1. rock-salt CdS (Fm-3m), interstitial B: DFT-r2SCAN volume that one added B atom takes up 18.2 Å³, change of the cell's net moment with one B atom added 0.00 μB
2. IrSi64 (R-3m), interstitial B: DFT-r2SCAN (remark: with one Si atom pushed out of its site) volume that one added B atom takes up -1.7 Å³
3. HgSb2 (P-3m1), B interstitial: r2SCAN+rVV10 volume that one added B atom takes up 22.3 Å³, change of the cell's net moment with one B atom added 0.00 μB
4. ordered Mg0.2Zn0.8Te (P3m1), B interstitial: r2SCAN+rVV10 volume that one added B atom takes up 7.8 Å³, change of the cell's net moment with one B atom added 1 μB